Calculated properties

ZrPt$_{6}$Ag (Cmmm, orthorhombic), P4/mmm site ordering / r²SCAN / atomic volume 16.0 Å3/atom
MgCdHg$_{2}$Te$_{4}$ (I$\bar{4}$2m, tetragonal) / LDA / atomic volume 33.1 Å3/atom
Ag2 Be1 Ge1 O4 (I$\bar{4}$, tetragonal) / SevenNet-0 (machine-learned potential) / heat of formation -1.36 eV atom⁻¹
Sr3Li2Zn2As4 (P-3m1) / LDA / computed E$_{g}$ 0.00 eV
HgMg$_{4}$Se$_{2}$Te$_{3}$ (R3m, rhombohedral), +1.6% [11$\bar{2}$0] uniaxial strain / r²SCAN / lattice parameter c 54.25 Å / theoretical density 4.463 g/cm3 / mean nearest-neighbor separation 2.698 Å / shortest Hg nearest-neighbour distance 2.685 Å / maximum first-shell bond length around mercury 2.803 Å / average transverse strain -0.541 %
Sb2STe2 (P2/m), -2% uniaxial strain along [010] / PET-MAD-S 1.6+D3(BJ) (machine-learned potential) / atomic volume 29.8 Å3/atom
Hf$_{3}$VCo$_{4}$ (P4/mmm, tetragonal), biaxial ε$_{∥}$ = +2%, (001) plane / GGA-PBEsol / atomic volume 14.5 Å3/atom
PdSnF6 (R-3m) / r²SCAN / lowest optical-branch frequency at the BZ center (negative for an imaginary mode) -88.72 cm^-1
H6SeSBr2 (R3m) / rev-vdW-DF2 / atomic volume 15.7 Å3/atom
Y6Ir4AgAu (I4/mmm) / MACE-MPA-0 (machine-learned potential) (remark: without LO-TO splitting) / highest phonon wavenumber at q = 0 (without LO–TO splitting) 179 cm^-1
MnFe2Pt9 (P4/mmm) / HSE03 (remark: not the ground state) / computed E$_{g}$ 0.00 eV
ZrMnGaC (P-6m2) / r²SCAN / total magnetic moment per atom 0.43 μB/atom